r²SCAN molecular dynamics run on (111) surface of copper, initially bare, with 9.1 fluorine atoms added per square nanometer, recoil ejection of Cu from the surface, Cu launched straight out along the surface normal, E_recoil = 5.908 eV, 9×Cu-Cu + 2×Cu-F bonds, 1.33 Å under the highest atom, A = 0.66 nm², T = 0 K, one run (remark: may be off, as the trajectory didn't conserve energy well) finished: height gained by the copper atom after 13.79 fs = 0.57 Å, height gained by the copper atom after 25.24 fs = 1.02 Å, height gained by the copper atom after 39.91 fs = 1.55 Å, height gained by the copper atom after 55.65 fs = 2.07 Å, height gained by the copper atom after 70.11 fs = 2.51 Å, height gained by the copper atom after 89.39 fs = 3.03 Å